Simulation summary

Ga5PAs4 (R3m) by PBE => computed electronic band gap 0.4 eV; vs experiment: GaP0.2As0.8 (alloy, F-43m): band gap = 1.65 eV (300 K, direct, electroreflectance)